Calculated properties

1. amorphous In-Ga-Zn-O (In:Ga:Zn = 2:1:3), O atom (bonded to 3 In and 1 Zn; 3.49 Å from the defect) at interstitial H (charge +1; as a hydroxyl; nearest metals Ga at 2.2 Å, Zn at 2.4 Å, Zn at 2.6 Å, Ga at 2.9 Å and In at 2.9 Å): r²SCAN (remark: such values missed their lab check; a learned potential made the glass) ¹⁷O quadrupolar coupling constant C_Q 3.69 MHz, quadrupolar asymmetry 0.66
2. amorphous In-Ga-Zn-O (In:Ga:Zn = 4:1:1), O atom (bonded to 3 In; 2.86 Å from the defect) at an O vacancy holding one H (charge +1; as H on metal; the missing O was bonded to 3 In; nearest metals In at 2.1 Å, In at 2.2 Å, In at 2.2 Å, In at 3.0 Å and In at 3.5 Å): r²SCAN (remark: such values missed their lab check; a learned potential made the glass; the sign means little, as η is near 1) ¹⁷O quadrupolar coupling constant C_Q 3.67 MHz, quadrupolar asymmetry 0.94
3. am-Ga2O3, O atom (bonded to 3 Ga; 2.30 Å from the defect) at an O vacancy holding two H (charge 0; as two H on metals; the missing O was bonded to 3 Ga; nearest metals Ga at 1.7 Å, Ga at 2.1 Å, Ga at 2.9 Å, Ga at 3.2 Å and Ga at 3.5 Å): HSE06 on r2SCAN geometries (remark: such values missed their lab check; a learned potential made the glass) ¹⁷O quadrupolar coupling constant C_Q 5.63 MHz
4. amorphous In-Ga-Zn-O (In:Ga:Zn = 1:3:2), O atom (bonded to 1 Ga and 3 Zn; 2.32 Å from the defect) at interstitial H (charge -1; as H on metal; nearest metals Ga at 1.6 Å, Zn at 2.3 Å, Zn at 2.4 Å, Ga at 2.7 Å and Zn at 3.1 Å): HSE06 on r2SCAN geometries (remark: such values missed their lab check; a learned potential made the glass; usually not the lowest form at this charge) ¹⁷O quadrupolar coupling constant C_Q 2.96 MHz
5. amorphous InGaZnO4 of low density (5.53 g/cm³), O atom (bonded to 2 Ga and 1 Zn; 2.85 Å from the defect) at interstitial H (charge +1; as a hydroxyl; nearest metals Zn at 2.4 Å, Ga at 2.7 Å, Zn at 2.8 Å, Ga at 2.8 Å and Zn at 2.9 Å): HSE06 on r2SCAN geometries (remark: such values missed their lab check; a learned potential made the glass) ¹⁷O quadrupolar coupling constant C_Q 5.92 MHz
6. amorphous In-Ga oxide (In:Ga = 1:5), O atom (bonded to 3 Ga; 2.37 Å from the defect) at interstitial H (charge -1; as H on metal; nearest metals Ga at 1.5 Å, Ga at 2.7 Å, Ga at 2.8 Å, Ga at 2.9 Å and Ga at 3.1 Å): r²SCAN (remark: such values missed their lab check; a learned potential made the glass; usually not the lowest form at this charge) ¹⁷O quadrupolar coupling constant C_Q 5.39 MHz, quadrupolar asymmetry 0.67
7. amorphous In-Ga oxide (In:Ga = 1:2), O atom (bonded to 2 In and 1 Ga; 2.47 Å from the defect) at an O vacancy (charge 0; the missing O was bonded to 3 In and 1 Ga; nearest metals In at 1.7 Å, Ga at 2.1 Å, In at 2.3 Å, In at 2.4 Å and Ga at 3.0 Å): r²SCAN (remark: such values missed their lab check; a learned potential made the glass) ¹⁷O quadrupolar coupling constant C_Q 6.42 MHz, quadrupolar asymmetry 0.46
8. amorphous In-Ga-Zn-O (In:Ga:Zn = 1:3:6), O atom (bonded to 3 Zn; 3.45 Å from the defect) at an O vacancy holding two H (charge +2; as one H on metal and a hydroxyl; the missing O was bonded to 2 Ga and 1 Zn; nearest metals Ga at 1.8 Å, Ga at 1.9 Å, Zn at 2.6 Å, Zn at 3.2 Å and Ga at 3.4 Å): r²SCAN (remark: such values missed their lab check; a learned potential made the glass) ¹⁷O quadrupolar coupling constant C_Q 3.90 MHz, quadrupolar asymmetry 0.45